First-principles data

- H8 Si1 in I-4m2, No. 119, at 0.5 GPa: DFT (LDA) directionally averaged hole effective mass (harmonic mean) 1.204 m₀
- Hg1 Te6 Zn5 in P3m1, No. 156: DFT-PBEsol directionally averaged hole effective mass (harmonic mean) 0.177 m₀
- B1 O2 Se1 Y1 in Cmc2_1, No. 36: DFT-PBEsol (remark: doubtful) directionally averaged hole effective mass (harmonic mean) 0.670 m₀
- Cs1 Er1 O2 in R-3m, No. 166: OFR2 (remark: doubtful) directionally averaged hole effective mass (harmonic mean) 1.454 m₀
- MgZn3Se3Te in Amm2: DFT-r2SCAN directionally averaged hole effective mass (harmonic mean) 0.292 m₀
- C9 Fe3 O9 Te2 in P-1, No. 2: rVV10 (remark: doubtful) directionally averaged hole effective mass (harmonic mean) 4.204 m₀
- ordered Cd2Mg0.5Hg0.5BeTe4 in Imm2, No. 44, +3.6% shear strain between [001] and [010]: DFT-PBEsol directionally averaged hole effective mass (harmonic mean) 0.203 m₀, energy difference ΔE with respect to the unstrained lattice 2.889 meV/atom, shearing stress (τ) 0.834 GPa
- In1 Na4 S8 Sc1 Y2 in C2/m, No. 12: DFT-r2SCAN directionally averaged hole effective mass (harmonic mean) 0.589 m₀
- Ge1 H8 in I-4m2, No. 119, at 1 GPa: vdW-DF (remark: doubtful) directionally averaged hole effective mass (harmonic mean) 3.797 m₀
- N8 Pb3 Si3 in P-6, No. 174: DFT-HSE06 (remark: doubtful) directionally averaged hole effective mass (harmonic mean) 1.565 m₀
- K1 Li1 Mn1 O2 in C2/m, No. 12, spins ferromagnetic: DFT-r2SCAN (remark: doubtful) directionally averaged hole effective mass (harmonic mean) 2.016 m₀
- Cs2 F6 N1 Na1 in Fm-3m, No. 225: SCAN+rVV10 (remark: doubtful) directionally averaged hole effective mass (harmonic mean) 7.260 m₀
- CdGaSbSe in R3m: rSCAN directionally averaged hole effective mass (harmonic mean) 0.093 m₀
- Ba1 Bi1 Cu1 S3 in Cmcm, No. 63: DFT-r2SCAN directionally averaged hole effective mass (harmonic mean) 1.893 m₀
- Ba1 Mn1 O4 Pb1 in I4mm, No. 107: DFT-r2SCAN directionally averaged hole effective mass (harmonic mean) 0.796 m₀
- Mg2Hg3ZnS6 in P3m1, at 1 GPa: mBJ directionally averaged hole effective mass (harmonic mean) 0.585 m₀